compound & space group & system & method & result \\
\hline
Fe5 Ni4 Pt1 & Pmmm & Co_Ni (next to 8 Fe, 3 Ni and 1 Pt), 12.5% Co-doped & GGA-PBEsol & DOS within ~0.4 eV of EF 0.810 states/eV per atom; near-EF spin polarization -50.05 %; total magnetization of the cell 34.01 Bohr magnetons; maximum local spin moment 2.806 Bohr magnetons \\
Co3 Ni1 Si8 & Pm-3m & - & GGA-PBE & DOS within ~0.4 eV of EF 0.248 states/eV per atom \\
TaNbC & P3m1 & - & GGA-PBEsol & DOS within ~0.4 eV of EF 0.386 states/eV per atom; GH 128.2 GPa; isotropic Young's modulus in the Voigt–Reuss–Hill (VRH) scheme 329.3 GPa; stiffness matrix element C11 465.0 GPa; stiffness matrix element C12 159.0 GPa; stiffness matrix element C13 138.5 GPa \\
S1 Sn1 Te1 & P3m1 & Ga_Sn (site 2 of 4), 25% Ga-doped & DFT-LDA & DOS within ~0.4 eV of EF 0.389 states/eV per atom \\